Simulation summary

4H-SiC in P63mc, W on C's site, 4H polytype, hexagonal (h) C site, neutral, W relaxed off the site, like an interstitial beside a vacancy, 1e20 defects/cm³, averaged over directions
functional: r2SCAN + T-matrix and Boltzmann transport
remark: this method missed its lab check
lattice thermal conductivity at 200 K: 143 W/(m K)
lattice thermal conductivity at 400 K: 81.7 W/(m K)
lattice thermal conductivity at 600 K: 62.0 W/(m K)